First-principles data

r²SCAN run on tetragonal SnRhY2 in No. 123 finished: unscreened plasma energy of free electrons = 4.62 eV, least unscreened plasma energy over polarisations = 4.11 eV, lowest plasmon = 12.49 eV, plasmonic quality −ε1/ε2 at 633 nm = 0.01, sunlight absorbed by an opaque piece = 43 %, daylight through a 10 nm film = 25 %
r²SCAN+rVV10 run on W2MoTe2Se4 in P-6m2 finished: electrons per atom (filled shells, W 5d) = 5.0, band centre from the valence band top (filled shells, W 5d) = -3.34 eV, electrons per atom (filled shells, Mo 4d) = 5.5, band centre from the valence band top (filled shells, Mo 4d) = -2.29 eV, electrons per atom (filled shells, Te 5s) = 1.8, band centre from the valence band top (filled shells, Te 5s) = -11.32 eV